Formula & Symmetry & Case & Method & Remark & Electron affinity [eV] \\
\hline
cubic Ba2FeBiO6 (110) surface & Fm-3m & 5.8 Å film & HSE06 & not the ground state & 4.13 \\
AsP & - & Ge substituting for As in a sheet, 6.25% Ge & r2SCAN & - & 4.82 \\
rhombohedral SbAt3 & R-3 & 2D sheet, 1 layer & r²SCAN+D3(BJ) & - & 3.90 \\
HgSnS & P3m1 & (11-20) surface, 5.9 Å film & HSE06 & - & 3.27 \\
TaMoReS6 & - & V_{S}^{×} (next to 1 Re and 2 Ta) in a sheet, 27-atom cell & r2SCAN & - & 4.75 \\
ScVO4 & P2/c & (010) surface, 10.4 Å film & PBEsol & - & 5.39 \\
Pd2GeO6 & - & neutral O vacancy (next to 3 Pd) in a sheet, 27-atom cell & LDA & doubtful & 7.09 \\
orthorhombic ordered SnSe1.5Te0.5 & Pmn2_1 & 2D sheet, 2 layers & HSE12s & doubtful & 5.14 \\
Rb2NaZrOF5 & I4mm & (100) surface, 6.1 Å film & r2SCAN & - & 1.30 \\
triclinic BaSiTe3 (100) surface & P-1 & 22.6 Å film & SCAN+rVV10 & - & 3.43 \\
BaRuV2O8 & P-3m1 & (10-10) surface, 4.8 Å film & HSE06 & - & 4.73 \\
GeS & - & 2D sheet & r2SCAN & doubtful & 3.92 \\
monoclinic SnSSe & C2/m & 2D sheet, 1 layer & rVV10 & - & 5.58 \\
orthorhombic In2S3 (010) surface & Fddd & 8.0 Å film & PBEsol & - & 5.04 \\
tetragonal RbLi2F3 (100) surface & I4/mmm & 7.7 Å film & HSE06 & - & 0.77 \\
hexagonal SnAt2 & P6_3mc & 2D sheet, 2 layers & HSE06 & - & 3.79 \\
InGa5Se2S4 & Cm & sheet, 1 layer & TASK & doubtful & 3.19 \\
perovskite LaYO3 (100) surface & - & 9.1 Å film & HISS & - & 1.70 \\
orthorhombic BaCu2Te2 (010) surface & Pnma & 8.8 Å film & r²SCAN+D4 & - & 2.55 \\
GdTe2 & P4/nmm & (100) surface, 4.4 Å film & HISS & doubtful & 5.22 \\
hexagonal NaGeP (11-20) surface & P6_3mc & 9.0 Å film & r²SCAN+rVV10 & - & 3.40 \\
orthorhombic TlCO2H (001) surface & Pnna & 11.7 Å film & GAM & - & 3.16 \\
rhombohedral YLuO3 (11-20) surface & R3c & 8.5 Å film & r²SCAN+D3(BJ) & - & 2.07 \\
rhombohedral Sr2SeBr2 & R-3m & 2D sheet, 3 layers & vdW-DF-C09 & - & 3.19 \\